Simulation summary

CoNiCu (space group P3m1), (11-20) surface, 3.7 Å film by GGA-PBEsol -> surface energy per unit area 2.46 J m-2
yttrium orthovanadate (YVO4) (space group I41/amd), (110) slab, 7.5 Å film by GGA-PBEsol -> surface energy per unit area 0.82 J m-2
(110)-oriented BaMg2N2 surface (space group P2/m), 8.0 Å film by GGA-PBE -> surface energy per unit area 0.17 J m-2
(100)-oriented GeSiO4 surface (space group Pmn21), 5.6 Å film by PET-MAD-S 1.6 (machine-learned potential) -> surface energy per unit area 1.00 J m-2
In2GaAl2As5 (space group Cm), (010) surface, 6.2 Å film by PW91 (remark: doubtful: it includes the strain energy of another functional's geometry) -> surface energy per unit area 0.62 J m-2
rubidium graphite (RbC8) (space group P6/mmm), (10-10) slab, 8.6 Å film by GGA-PBE -> surface energy per unit area 2.46 J m-2
PdTe2 (space group P-3m1), (10-10) surface, 10.5 Å film by optB88-vdW (remark: doubtful: it includes the strain energy of another functional's geometry) -> surface energy per unit area 0.50 J m-2
(0001)-oriented hexagonal close-packed ruthenium surface, 4.3 Å film by r²SCAN (remark: doubtful: it includes the strain energy of another functional's geometry) -> surface energy per unit area 2.69 J m-2